First-principles data

crystal; system; theory; remark; intrinsic coercive field from the path's steepest slope (forward) [MV/cm]; intrinsic coercive field from the path's steepest slope (backward) [MV/cm]
polar orthorhombic (Pca21) Hf0.5Zr0.5O2 with Si on 6.25% of the cation sites; stress-free, single Hf15Zr15Si2O64 special quasirandom structure, collective polarization reversal through the nonpolar tetragonal intermediate; r2SCAN meta-GGA; "the same calculation in r2SCAN+rVV10 missed its lab check; the tetragonal structure is distorted; real films switch at far lower fields"; 19.7; 9.4